Computed values

formula, system, theory, remark, average S-Hf distance in the surface bonds [Å], "Bader charge of the largest adsorbed moiety of a molecule, averaged over the molecules [e]", "difference in cell dipole moment, inhibited minus uninhibited surface (positive if its positive end points outward) [e Å]"
a-HfO₂ slab with 6.7 surface OH per nm², "inhibitor layer of benzenethiol (bound by PhSH + OH* → C6H5S* + H2O), surface cell area 1.19 nm², 0.8 molecules nm⁻²", r2SCAN+rVV10, one patch of a glass that a learned potential made, 2.61, -0.64, -0.32